## C49-titanium disilicide, (0 0 1) slab, TiSi₂ termination above TiSi₂
DFT (r2SCAN) results
half the trace of the surface stress tensor (tensile positive): 2.2 N/m

## Hf₆InN (No. 148), (32̄1̄2) slab, Hf₆InN termination above Hf₆InN
DFT (r2SCAN) results
half the trace of the surface stress tensor (tensile positive): 2.1 N/m

## CaPd₂F₁₁ (No. 140), (1 0 0) slab, F termination above 2 F and Pd
DFT (r2SCAN) results
remark: The work function lies outside the usual range, so it may be wrong
half the trace of the surface stress tensor (tensile positive): 0.3 N/m

## Sc₆N₅ (No. 12), (0 1 0) slab, half a plane of Sc₂N termination above Sc₂N₂
DFT (r2SCAN) results
half the trace of the surface stress tensor (tensile positive): 0.2 N/m

## tetragonal BaNi₂As₂, (1 0 3) slab, Ni termination above As
DFT (r2SCAN) results
half the trace of the surface stress tensor (tensile positive): 0.1 N/m

## titanium (No. 63), (0 1 0) slab, Ti termination above Ti and Ti
DFT (r2SCAN) results
half the trace of the surface stress tensor (tensile positive): 0.8 N/m

## antipovite (Cu₅O₂(PO₄)₂), (0 0 1) slab, 2 O termination above Cu
DFT (r2SCAN) results
half the trace of the surface stress tensor (tensile positive): 0.8 N/m

## hexaindium heptasulfide (No. 11), (1 0 1) slab, half a plane of In termination above S
DFT (r2SCAN) results
half the trace of the surface stress tensor (tensile positive): 0.3 N/m

## RhPdP (No. 62), (0 0 1) slab, Pd termination above P
DFT (r2SCAN) results
half the trace of the surface stress tensor (tensile positive): 1.4 N/m

## MnAuSn (F-43m), (110) surface, ending in MnAuSn over MnAuSn
DFT (r2SCAN) results
half the trace of the surface stress tensor (tensile positive): 1.1 N/m

## Ti₆GaN (No. 148), (112̄0) slab, Ti termination above Ti and Ti
DFT (r2SCAN) results
half the trace of the surface stress tensor (tensile positive): 1.8 N/m

## YCu2Sn2 (P4/nmm), (100) surface, ending in YCu2Sn2 over YCu2Sn2
DFT (r2SCAN) results
half the trace of the surface stress tensor (tensile positive): 2.2 N/m

## Co₂AlSi (No. 225), (1 0 0) slab, half a plane of AlSi termination above 2 Co
DFT (r2SCAN) results
half the trace of the surface stress tensor (tensile positive): 2.9 N/m

## HoAu (No. 221), (1 1 0) slab, HoAu termination above HoAu
DFT (r2SCAN) results
half the trace of the surface stress tensor (tensile positive): 1.8 N/m

## SrMn₂As₂ (No. 139), (1 0 3) slab, Mn termination above As
DFT (r2SCAN) results
half the trace of the surface stress tensor (tensile positive): 1.0 N/m

## Ba₃LaPt₂O₉ (No. 15), (1 0 0) slab, half a plane of O termination above half a plane of O and O
DFT (r2SCAN) results
half the trace of the surface stress tensor (tensile positive): 0.2 N/m

## La6SiSe2S3 (C2/m), (100) surface, ending in La2SeS over La2SiS
r2SCAN+rVV10 results
half the trace of the surface stress tensor (tensile positive): 1.2 N/m

## DyAgSe₂ (No. 19), (0 0 1) slab, Se termination above DyAg, Se and Se
DFT (r2SCAN) results
remark: 4f levels left out
half the trace of the surface stress tensor (tensile positive): 0.3 N/m

## Cu2ZrTe2S (C2/m), (40-1) surface, ending in Te over half a plane of Cu and Te
DFT (r2SCAN) results
half the trace of the surface stress tensor (tensile positive): 0.1 N/m

## Ba₃IrO₅ (No. 71), (0 0 1) slab, Ba termination above 2 O
DFT (r2SCAN) results
half the trace of the surface stress tensor (tensile positive): 0.4 N/m

## SrV4O8 (C2/m), (11-2) surface, ending in 2 O over 2 V
DFT (r2SCAN) results
half the trace of the surface stress tensor (tensile positive): 0.6 N/m

## Mg4VN4 (P-1), (221) surface, ending in N over MgVN
DFT (r2SCAN) results
half the trace of the surface stress tensor (tensile positive): 2.1 N/m

## Sr₂Cu₆P₅ (No. 139), (1 0 7) slab, Cu termination above CuP
DFT (r2SCAN) results
half the trace of the surface stress tensor (tensile positive): 1.1 N/m

## Eu₅Sn₃H (No. 140), (1 0 1) slab, half a plane of Eu termination above half a plane of SnH, half a plane of Eu, Sn and Eu
DFT (r2SCAN) results
half the trace of the surface stress tensor (tensile positive): 0.1 N/m